Calculated properties

We ran r2SCAN+rVV10 on the reaction Y-O + HF → Y-F + H-O of one molecule with one Y-O bond in vitreous Y2Si2O7 (at one 2.41 Å bond picked for a low transition state, with the attacked Y bonded to 8 O, and the leaving O to 1 Si and 3 Y at angles of 96°, 101° and 151° to the bond, in the product) (remark: a learned potential made the glass; other bonds change too; the molecule falls apart with no barrier; the attacked bond doesn't fully break) and found that its d(Y–O) between the attacked and leaving atoms is 2.45 Å, its distance from the molecule-derived F to the attacked Y site is 2.18 Å, its interatomic distance between the reacting molecule's F and the migrating H is 2.50 Å and its leaving O–transferred H separation is 1.00 Å.